DFT results

r2SCAN+rVV10 predicts that CsTlAgTe2 (space group C2/m) has a field gradient Vzz (Cs) of -3.95 ×10²¹ V/m², a field gradient's asymmetry (Cs) of 0.73, a quadrupole coupling size (Cs) of 0.328 MHz, a highest NQR line (Cs) of 0.066 MHz, a field gradient Vzz (Tl) of 24.7 ×10²¹ V/m² and a field gradient's asymmetry (Tl) of 0.07.

r2SCAN+rVV10 gives GeH4 (space group P212121) a field gradient Vzz (Ge) of -0.44 ×10²¹ V/m², a field gradient's asymmetry (Ge) of 0.79, a quadrupole coupling size (Ge) of 2.07 MHz and a highest NQR line (Ge) of 0.326 MHz.

r2SCAN+rVV10 predicts that LiTlBe<sub>2</sub>Cl<sub>6</sub> (space group C2/c) has a field gradient Vzz (Li) of -0.177 ×10²¹ V/m², a field gradient's asymmetry (Li) of 0.62, a quadrupole coupling size (Li) of 0.171 MHz, a highest NQR line (Li) of 0.091 MHz, a field gradient Vzz (Tl) of 3.94 ×10²¹ V/m² and a field gradient's asymmetry (Tl) of 0.02.

r2SCAN gives Fr2KZrOF5 (space group I4mm) a field gradient Vzz (Fr) of -9.60 ×10²¹ V/m², a field gradient's asymmetry (Fr) of 1, a field gradient Vzz (K) of -1.11 ×10²¹ V/m², a field gradient's asymmetry (K) of 0.00, a quadrupole coupling size (K) of 1.62 MHz and a highest NQR line (K) of 0.812 MHz.

r2SCAN+rVV10 gives KC<sub>4</sub>O<sub>3</sub>SF<sub>9</sub> (space group P-1) a field gradient Vzz (K) of 2.17 ×10²¹ V/m², a field gradient's asymmetry (K) of 0.33, a quadrupole coupling size (K) of 3.17 MHz, a highest NQR line (K) of 1.61 MHz, a field gradient Vzz (S) of 2.60 ×10²¹ V/m² and a field gradient's asymmetry (S) of 0.13.

r2SCAN gives SrPd4Ag8 (space group I4/mmm) a field gradient Vzz (Sr) of 1.25 ×10²¹ V/m², a field gradient's asymmetry (Sr) of 0.00, a quadrupole coupling size (Sr) of 9.23 MHz, a highest NQR line (Sr) of 1.54 MHz, a field gradient Vzz (Pd) of -5.32 ×10²¹ V/m² and a field gradient's asymmetry (Pd) of 0.85.

r2SCAN predicts that Cs<sub>2</sub>LiCu<sub>3</sub>F<sub>12</sub> (space group R-3m) has a field gradient Vzz (Cs) of 1.28 ×10²¹ V/m², a field gradient's asymmetry (Cs) of 0.72, a quadrupole coupling size (Cs) of 0.106 MHz, a highest NQR line (Cs) of 0.022 MHz, a field gradient Vzz (Li) of -0.019 ×10²¹ V/m² and a field gradient's asymmetry (Li) of 0.31.

r2SCAN+U gives FeInGaF<sub>6</sub> (space group C2) a field gradient Vzz (Fe) of 18.7 ×10²¹ V/m², a field gradient's asymmetry (Fe) of 0.45, a field gradient Vzz (In) of -2.28 ×10²¹ V/m², a field gradient's asymmetry (In) of 0.20, a quadrupole coupling size (In) of 42.6 MHz and a highest NQR line (In) of 7.08 MHz.